Calculated properties

[PBEsol] A15 Nb3Sn (space group Pm-3n), neutral Nb-on-Sn antisite, 32-atom cell, Sn-rich: energy of formation = 0.7 eV
[PET-MAD-S 1.6+D3(BJ) (machine-learned potential)] Hf3S4Se2 (space group C2/m, no. 12): mean atomic volume = 23 Å³/atom